First-principles data

CdMnTe2 (I-42d) / MACE-MPA-0 (machine-learned potential) (remark: not the ground state) / volume 34.9 Å³/atom
hexagonal Co2Ge / LDA / density of states within about 0.2 eV of the Fermi level 1.057 states/eV per atom
LiZn2O3 (C2/c), -1.6% uniaxial strain along [010] / PBEsol / energy relative to the unstrained cell 0.701 meV/atom / uniaxial stress, positive in tension -1.723 GPa
rhombohedral BaAg2Ga (No. 166) / LDA / calculated band gap 0.00 eV